Simulation summary

Compound	Symmetry	System	Functional	Remark	Result	experiment
elemental manganese	Fm3̄m, cubic	-	PBE	doubtful	stiffness matrix element C44 174.2 GPa; Poisson's ratio (Voigt–Reuss–Hill average) 0.300; speed of sound (longitudinal, polycrystalline) 7.322 km s⁻¹; polycrystalline transverse sound velocity 3.915 km s⁻¹; Debye temperature from elastic constants 590.2 K	Mn (I-43m): Debye temperature 410 K (calorimetric, low-temperature limit); Mn (complex cubic, I-43m): transverse speed of sound 3332 m/s (polycrystal); Mn (cubic): Poisson's ratio 0.24; Mn (α, I-43m): longitudinal speed of sound 5560 m/s (293 K)
BaPd2Bi2	P4/mmm	-	vdW-DF-C09	-	DOS within ~0.2 eV of E_F 0.546 states/eV per atom	-
lead mercury zinc telluride (PbHg₂ZnTe₄)	Aem2, orthorhombic	-	MACE-MPA-0 (machine-learned potential)	-	average volume per atom 38.2 A^3/atom	-
Fe-Pt-Pd compound Fe₂PtPd	Cmmm, orthorhombic	at 8 GPa	LDA (VWN)	-	DOS within ~0.2 eV of E_F 0.666 states/eV per atom; mean magnitude of the group velocity on the Fermi surface 4.196 10⁵ m/s; DOS spin polarization near E_F -35.92 %; largest local magnetic moment (spin contribution) 2.776 μB	-